Task: estimate the r²SCAN result for tetragonal LaZn₂AlGe [P4/nmm].
Answer: 3p orbital population per Al atom (occupied states) 2.6, centroid of the occupied Al 3p PDOS (EF = 0) -3.34 eV, 4s orbital population per Ge atom (occupied states) 1.5, centroid of the occupied Ge 4s PDOS (EF = 0) -9.31 eV, 4p orbital population per Ge atom (occupied states) 3.6 and centroid of the occupied Ge 4p PDOS (EF = 0) -3.31 eV

Task: estimate the r²SCAN result for tetragonal BaMg₂InSi [I4mm].
Answer: 3p orbital population per Si atom (occupied states) 4.0 and centroid of the occupied Si 3p PDOS (EF = 0) -2.19 eV

Q: What does r²SCAN give for triclinic LaBi₇Ti₆O₂₄ [P1]?
A: The 5d orbital population per La atom (occupied states) is 1.1, the centre of gravity of the occupied La 5d states with respect to the top of the valence band is -2.97 eV, the 4f orbital population per La atom (occupied states) is 0.2, the centre of gravity of the occupied La 4f states with respect to the top of the valence band is -1.90 eV, the 6s orbital population per Bi atom (occupied states) is 1.8 and the centre of gravity of the occupied Bi 6s states with respect to the top of the valence band is -8.10 eV.

Q: What does r²SCAN give for orthorhombic Ni₁₄RhGa [Amm2]?
A: The 3d orbital population per Ni atom (occupied states) is 8.8, the centroid of the occupied Ni 3d PDOS (EF = 0) is -2.26 eV, the 4d orbital population per Rh atom (occupied states) is 8.4, the centroid of the occupied Rh 4d PDOS (EF = 0) is -3.21 eV, the 4s orbital population per Ga atom (occupied states) is 1.2 and the centroid of the occupied Ga 4s PDOS (EF = 0) is -8.00 eV.

Q: What does r²SCAN give for orthorhombic Sc₃Ni₄Ge₄ [Immm]?
A: The 4p orbital population per Ge atom (occupied states) is 3.2 and the centroid of the occupied Ge 4p PDOS (EF = 0) is -3.56 eV.

Q: What does r²SCAN give for cubic CuCo₅S₈ [F4̄3m]?
A: The 3d orbital population per Cu atom (occupied states) is 9.6, the centroid of the occupied Cu 3d PDOS (EF = 0) is -2.64 eV, the 3d orbital population per Co atom (occupied states) is 7.6, the centroid of the occupied Co 3d PDOS (EF = 0) is -2.01 eV, the 3p orbital population per S atom (occupied states) is 4.6 and the centroid of the occupied S 3p PDOS (EF = 0) is -4.08 eV.

Task: estimate the r²SCAN result for La5Pd2Ga [I4/mcm].
Answer: 4s orbital population per Ga atom (occupied states) 1.2, centroid of the occupied Ga 4s PDOS (EF = 0) -5.84 eV, 4p orbital population per Ga atom (occupied states) 2.2 and centroid of the occupied Ga 4p PDOS (EF = 0) -1.21 eV

Q: What does r2SCAN+U give for orthorhombic CrPaO₄ [Pbcn]?
A: The 3d orbital population per Cr atom (occupied states) is 4.1, the centre of gravity of the occupied Cr 3d states with respect to the top of the valence band is -2.03 eV, the 6d orbital population per Pa atom (occupied states) is 1.5, the centre of gravity of the occupied Pa 6d states with respect to the top of the valence band is -4.13 eV, the 5f orbital population per Pa atom (occupied states) is 1.5 and the centre of gravity of the occupied Pa 5f states with respect to the top of the valence band is -2.68 eV.

Q: What does r2SCAN+rVV10 give for triclinic C₂₆H₂₄N₆O₄ [P1̄]?
A: The 2p orbital population per N atom (occupied states) is 3.4 and the centre of gravity of the occupied N 2p states with respect to the top of the valence band is -5.60 eV.

Q: What does r²SCAN give for SrRhPdSn2 [P4/nmm]?
A: The 4d orbital population per Rh atom (occupied states) is 8.6, the centroid of the occupied Rh 4d PDOS (EF = 0) is -2.30 eV, the 4d orbital population per Pd atom (occupied states) is 9.4, the centroid of the occupied Pd 4d PDOS (EF = 0) is -3.21 eV, the 5s orbital population per Sn atom (occupied states) is 1.5 and the centroid of the occupied Sn 5s PDOS (EF = 0) is -7.68 eV.

Task: estimate the r²SCAN result for Ni2Ir [Cmcm].
Answer: 3d orbital population per Ni atom (occupied states) 8.7, centroid of the occupied Ni 3d PDOS (EF = 0) -2.24 eV, 5d orbital population per Ir atom (occupied states) 8.0 and centroid of the occupied Ir 5d PDOS (EF = 0) -3.57 eV

Q: What does r²SCAN give for monoclinic Sc₂Pd₂Ga₃Ge [Cm]?
A: The 4p orbital population per Ga atom (occupied states) is 2.4, the centroid of the occupied Ga 4p PDOS (EF = 0) is -3.43 eV, the 4s orbital population per Ge atom (occupied states) is 1.3, the centroid of the occupied Ge 4s PDOS (EF = 0) is -9.31 eV, the 4p orbital population per Ge atom (occupied states) is 3.0 and the centroid of the occupied Ge 4p PDOS (EF = 0) is -3.70 eV.

Q: What does r²SCAN give for monoclinic Na₂Bi(CO₃)(PO₄) [P2₁/m]?
A: The 6s orbital population per Bi atom (occupied states) is 1.8, the centre of gravity of the occupied Bi 6s states with respect to the top of the valence band is -8.24 eV, the 6p orbital population per Bi atom (occupied states) is 1.3, the centre of gravity of the occupied Bi 6p states with respect to the top of the valence band is -4.03 eV, the 2p orbital population per C atom (occupied states) is 1.4 and the centre of gravity of the occupied C 2p states with respect to the top of the valence band is -5.83 eV.

Task: estimate the r²SCAN result for triclinic Rb₂B₄O₅(OH)₄·H₂O [P1̄].
Answer: 4p orbital population per Rb atom (occupied states) 6.0, centre of gravity of the occupied Rb 4p states with respect to the top of the valence band -8.33 eV, 1s orbital population per H atom (occupied states) 0.4, centre of gravity of the occupied H 1s states with respect to the top of the valence band -6.17 eV, 2p orbital population per B atom (occupied states) 1.1 and centre of gravity of the occupied B 2p states with respect to the top of the valence band -4.74 eV

Q: What does r²SCAN give for LaMgAg2 [P63/mmc]?
A: The 5d orbital population per La atom (occupied states) is 2.6, the centroid of the occupied La 5d PDOS (EF = 0) is -1.83 eV, the 4f orbital population per La atom (occupied states) is 0.1, the centroid of the occupied La 4f PDOS (EF = 0) is -1.96 eV, the 4d orbital population per Ag atom (occupied states) is 9.8 and the centroid of the occupied Ag 4d PDOS (EF = 0) is -5.17 eV.

Q: What does r²SCAN give for tetragonal Ba₂Pt₄CuSn₃ [P4̄m2]?
A: The 5p orbital population per Ba atom (occupied states) is 6.0, the centroid of the occupied Ba 5p PDOS (EF = 0) is -13.34 eV, the 5d orbital population per Pt atom (occupied states) is 9.2, the centroid of the occupied Pt 5d PDOS (EF = 0) is -3.14 eV, the 3d orbital population per Cu atom (occupied states) is 9.8 and the centroid of the occupied Cu 3d PDOS (EF = 0) is -2.17 eV.

Q: What does r²SCAN give for tetragonal CrPt₆Al [P4/mmm]?
A: The 3d orbital population per Cr atom (occupied states) is 4.9, the centroid of the occupied Cr 3d PDOS (EF = 0) is -1.96 eV, the 5d orbital population per Pt atom (occupied states) is 8.9, the centroid of the occupied Pt 5d PDOS (EF = 0) is -3.66 eV, the 3p orbital population per Al atom (occupied states) is 2.1 and the centroid of the occupied Al 3p PDOS (EF = 0) is -5.09 eV.

Task: estimate the r²SCAN result for tetragonal Zr₃In [I4/mmm].
Answer: 4d orbital population per Zr atom (occupied states) 3.1, centroid of the occupied Zr 4d PDOS (EF = 0) -1.41 eV, 5s orbital population per In atom (occupied states) 1.1, centroid of the occupied In 5s PDOS (EF = 0) -6.26 eV, 5p orbital population per In atom (occupied states) 2.5 and centroid of the occupied In 5p PDOS (EF = 0) -2.35 eV

Task: estimate the r2SCAN+rVV10 result for monoclinic Ba₆AuBi₂I₃ [C2/m].
Answer: 5p orbital population per Ba atom (occupied states) 6.0, centre of gravity of the occupied Ba 5p states with respect to the top of the valence band -14.55 eV, 5d orbital population per Au atom (occupied states) 9.8, centre of gravity of the occupied Au 5d states with respect to the top of the valence band -4.61 eV, 6s orbital population per Bi atom (occupied states) 1.8 and centre of gravity of the occupied Bi 6s states with respect to the top of the valence band -10.12 eV

Q: What does r²SCAN give for Sr3Rh2Au2Ge4 [Immm]?
A: The 4d orbital population per Rh atom (occupied states) is 8.5, the centroid of the occupied Rh 4d PDOS (EF = 0) is -2.98 eV, the 5d orbital population per Au atom (occupied states) is 9.7, the centroid of the occupied Au 5d PDOS (EF = 0) is -5.20 eV, the 4s orbital population per Ge atom (occupied states) is 1.5 and the centroid of the occupied Ge 4s PDOS (EF = 0) is -9.01 eV.

Q: What does r2SCAN+rVV10 give for monoclinic PbGa₂NpCl₈ [P2/m]?
A: The 6d orbital population per Np atom (occupied states) is 2.1, the 5f orbital population per Np atom (occupied states) is 3.9, the centre of gravity of the occupied Np 5f states with respect to the top of the valence band is -1.25 eV, the 3p orbital population per Cl atom (occupied states) is 5.3 and the centre of gravity of the occupied Cl 3p states with respect to the top of the valence band is -2.84 eV.

Task: estimate the r2SCAN+rVV10 result for triclinic C₁₃H₁₀N₂O₆S [P1̄].
Answer: 2p orbital population per N atom (occupied states) 2.9, centre of gravity of the occupied N 2p states with respect to the top of the valence band -6.46 eV, 3p orbital population per S atom (occupied states) 1.5 and centre of gravity of the occupied S 3p states with respect to the top of the valence band -7.51 eV

Q: What does r²SCAN give for orthorhombic La₂(CN₂)NI [Cmmm]?
A: The 5d orbital population per La atom (occupied states) is 1.5, the centre of gravity of the occupied La 5d states with respect to the top of the valence band is -2.74 eV, the 4f orbital population per La atom (occupied states) is 0.2, the centre of gravity of the occupied La 4f states with respect to the top of the valence band is -1.55 eV, the 2p orbital population per C atom (occupied states) is 1.9 and the centre of gravity of the occupied C 2p states with respect to the top of the valence band is -5.50 eV.

Q: What does r2SCAN+U give for triclinic Li₂Mg₂MnFe(PO₄)₄ [P1]?
A: The 2p orbital population per O atom (occupied states) is 5.1 and the centre of gravity of the occupied O 2p states with respect to the top of the valence band is -3.10 eV.